Simulation summary

compound  symmetry  functional  result
NaK2Cl3  P-3m1, no. 164  hybrid DFT (HSE06)  theoretical band gap Eg 6.33 eV
Sr3Al2O6  I4/mmm  Boltzmann equation in r2SCAN  ratio of coherence conductivity κc to total lattice thermal conductivity κL at 300 K (BTE with the r2SCAN functional) 5.47 %; κL anisotropy (max/min) at 300 K from the r²SCAN phonon BTE 1.62; smallest principal value of the lattice thermal conductivity tensor at 300 K from the Boltzmann transport equation with r²SCAN 6.32 W/m-K; mean fractional phonon linewidth ⟨Γ/ω⟩ at T = 300 K from r²SCAN 1.8 %; κl,avg at T = 300 K (r²SCAN) 8.93 W/m-K